Computed values

NiRh4CuAl2 [#123]
functional: r2SCAN
magnetization M: 0.3 μB per atom

V2RuIr [#63]
functional: r2SCAN
magnetization M: 0.0 μB per atom

Zr2CoP [#11]
functional: r2SCAN
magnetization M: 0.0 μB per atom

SrPuO5 [#15]
functional: r2SCAN
magnetization M: 0.0 μB per atom

V2CoRh9 [#123]
functional: r2SCAN
magnetization M: 0.0 μB per atom

EuPdTl2 [#63]
functional: r2SCAN
magnetization M: 1.8 μB per atom

NiPt [#12]
functional: r2SCAN
magnetization M: 0.6 μB per atom
observed: NiPt (disordered, Fm-3m): saturation moment per atom 0.25 μB (disordered, vibrating sample magnetometer)

NiTeO4 [#74]
functional: r2SCAN+U
magnetization M: 0.0 μB per atom

Ta3VW2 [#123]
functional: r2SCAN
magnetization M: 0.0 μB per atom

Ti8MnCu3 [#123]
functional: r2SCAN
magnetization M: 0.3 μB per atom

Mg2CrV3S8 [R-3m]
functional: r2SCAN
magnetization M: 0.6 μB per atom

AgNiF5 [#15]
functional: r2SCAN+U
magnetization M: 0.0 μB per atom

V4SbSe8 [I-4m2]
functional: r2SCAN
magnetization M: 0.6 μB per atom

RbNaIrCl6 [#149]
functional: r2SCAN+rVV10
magnetization M: 0.0 μB per atom

NbV5Cr6 [#71]
functional: r2SCAN
magnetization M: 0.4 μB per atom

Ta3Mn3C [#109]
functional: r2SCAN
magnetization M: 0.3 μB per atom